First-principles data

NiPtCu6 (space group P4/mmm) | EAM (force field) | energy of mixing from PtCu3 and NiCu3 in the Pm-3m structure 4.533 meV/atom